First-principles data

* the aqueous cleavage of the Zn-O bond of Zn(OH)(H2O)2-OZn(OH)(H2O)2 (a cluster model of an oxide of In, Ga, Zn or Sn, such as IGZO or ITO) by HF2⁻, 3 further explicit waters, etchant at 1 mol/L, a path on which the metal first binds the new group: ωB97M-V/C-PCM//B3LYP-D4 (remark: this method missed its lab check; includes the metal's uptake of water; the metal may hold too few waters; forms with a further bridge, which can be much lower, were left out) free energy of intermediate 1 (bond not yet cleaved, new ligand other than water bound to the metal) at 25 °C with respect to the separated reactants -42.0 kJ/mol, Gibbs free energy change ΔG on going from the separated reactants to the second TS (Zn–F bond formation) at 25 °C -19.0 kJ/mol, ΔG of the second intermediate vs. separated reactants (bond intact, new ligand other than H2O on the metal, 25 °C) -46.5 kJ/mol, Gibbs energy of the third transition state relative to the separated reactants (Zn-O forms and Zn-O breaks, 25 °C) -6.4 kJ/mol
* Si–N bond-breaking reaction between H₃PO₄ and Si(NHSiH₃)₂(NH₂)-NH₂ (silicon nitride in the cluster approximation) under aqueous conditions, 3 additional explicit H₂O, etchant at 1 mol L⁻¹, associative reaction path: ωB97M-V/C-PCM//B3LYP-D4 (remark: this method missed its lab check) ΔG(INT1, adduct) at 25 °C relative to separated reactants -31.8 kJ/mol, free energy of the second transition state (2 hydrogen transfers) with respect to the isolated reactants at 25 °C -18.8 kJ/mol, free energy of intermediate 2 (an adduct) with respect to the isolated reactants at 25 °C -36.5 kJ/mol, TS3 free energy vs. free reactants (Si-N bond rupture, 25 °C) -28.5 kJ/mol
* water attack facilitated by H₃PO₄(aq) on the SiN_x model cluster SiF₃-NHSiH₃ with rupture of the Si–N bond, 3 additional explicit H₂O, etchant at 1 mol L⁻¹, associative reaction path: DLPNO-CCSD(T)/CBS//B3LYP-D4 plus ωB97M-V/SMD solvation (remark: this method missed its lab check) ΔG(INT1, adduct) at 25 °C relative to separated reactants 10.7 kJ/mol